DFT results

At the PBEsol ΔSCF on r²SCAN+rVV10 geometries level, a Ta atom (bonded to 5 N, and to O of the surface) of intact adsorbed Ta(NMe2)5 on dried amorphous SiO2, with strained, exposed Si and 1.4 free OH per nm² (coverage 0.69 per nm²) (remark: its lab check passed, but had no case like this; one small patch, and a learned potential made the glass; the surface is metastable, as it has a lower form; its calibration, in a metal, may not carry over; at best metastable, as a reacted form is lower; less sure for a transition metal in a compound) shows a binding energy E_b of the tantalum 4f7/2 level with respect to the vacuum level of the surface without adsorbates (calibrated to one measured line) of 30.78 eV.
At the RPBE ΔSCF on r²SCAN+rVV10 geometries level, a surface Ta atom (bonded to 5 N and H, and to C of the adsorbate; 0.6 Å below the adsorbate-free surface's top heavy atom; one of 2 alike) beside intact adsorbed AlEt3 on structurally distorted (100)-oriented cubic TaN with a bare surface (coverage 0.65 per nm²) (remark: its lab check passed, but had no case like this; the thin slab distorts; the surface is metastable, as it has a lower form; the slab is probably too thin, so it may be 0.4 eV off; its calibration, in a metal, may not carry over) shows a Ta 4f7/2 core-level binding energy (CLBE, Fermi-level reference, aligned to one measured peak) of 23.74 eV.
At the PBEsol ΔSCF on r²SCAN+rVV10 geometries level, a surface Ta atom (bonded to 2 H and 10 Ta, and to C of the adsorbate; 0.1 Å above the adsorbate-free surface's top heavy atom) beside reacted GaEt3 (split into C2H5Ga (on Ta), C2H5 (on Ta), C2H4 (on Ta) and H (on Ta)) on bare Ta(110) (coverage 0.81 per nm²) (remark: its lab check passed, but had no case like this; other products may be lower) shows a Ta 4f7/2 core-level binding energy (CLBE, Fermi-level reference, aligned to one measured peak) of 22.09 eV and a Ta 4f7/2 binding energy shift relative to the substrate peak of 0.53 eV.
At the PBEsol ΔSCF on r²SCAN+rVV10 geometries level, a Ta atom (in C12H29N3Ta; bonded to 3 N, and to 2 O of the surface) of the adsorbed product of the step O-H* + Ta(NtBu)(NEt2)3 → O-Ta(NtBu)(NEt2)2* + HNEt2 on amorphous HfO₂ with a surface OH density of 6.7 nm⁻² (coverage 0.84 per nm²) (remark: its lab check passed, but had no case like this; one small patch, and a learned potential made the glass; its calibration, in a metal, may not carry over; the product may have lower forms; less sure for a transition metal in a compound) shows a binding energy E_b of the tantalum 4f7/2 level with respect to the vacuum level of the surface without adsorbates (calibrated to one measured line) of 28.11 eV.